Compound & Symmetry & Case & Theory & Remark & Result & experimental value \\
\hline
PdSbTe & P213, cubic & - & optB86b-vdW & doubtful: it includes the strain energy of another functional's geometry & heat of formation -0.36 eV atom⁻¹ & - \\
BiSnSbTe4 & R3m, rhombohedral & - & rev-vdW-DF2 & - & mean atomic volume 33.4 Å³ per atom & - \\
VC & P-6m2 & (11-20) surface, 7.0 Å film & DFT-PBEsol & - & average distance from each atom to its closest neighbor 1.982 Å; z_max − z_min of the slab's atomic positions 5.354 Å; smallest interatomic separation 1.888 Å & - \\
6R-TaS2 & - & Se-on-S substitution (Se_S) (site 4 of 4), 1 out of 16 & optB88-vdW & doubtful: it includes the strain energy of another functional's geometry & substitutional energy 0.70 eV & - \\
NiSO & R3m, rhombohedral & 2D form, thickness 1 layer & rSCAN & doubtful & electron affinity (EA) 5.37 eV & - \\
hexagonal CdTe(11-20) surface & - & slab thickness = 9.4 Å & HSE06@PBE & - & valence band maximum below the vacuum level 5.87 eV & CdTe (F-43m): ionisation energy = 5.78 eV \\
ReTa & Cmmm, orthorhombic & Nb-on-Ta substitution (Nb_Ta), 1 out of 16 & DFT-PBEsol & doubtful: it includes the strain energy of another functional's geometry & substitutional energy 0.12 eV & - \\
GaAu(001) surface & Pnma, orthorhombic & slab thickness = 9.7 Å & PET-OMAD-S (machine-learned potential) & - & surface formation energy 0.95 J m⁻² & - \\
CoPtAl2 & P4/mmm & (110) surface, 6.4 Å film & DFT-PBE & - & E_vac − EF 4.85 eV & - \\
ZnCuSTe & R3m, rhombohedral & - & DFT-PBEsol & - & density of states N(E) averaged over approximately EF ± 0.4 eV 0.370 states/eV per atom & - \\
AlGaAsSb & R3m, rhombohedral & - & PET-OMAD-S (machine-learned potential) & - & mean atomic volume 25.9 Å³ per atom & - \\
Na3PS2Se2 & P21 & - & DFT-PBEsol & - & unit-cell parameter a 7.083 Å; unit-cell parameter b 7.060 Å; unit-cell parameter c 7.142 Å; ρ_calc 2.996 g/cm³; average distance from each atom to its closest neighbor 2.406 Å; conventional unit cell angle β 91.93 deg & - \\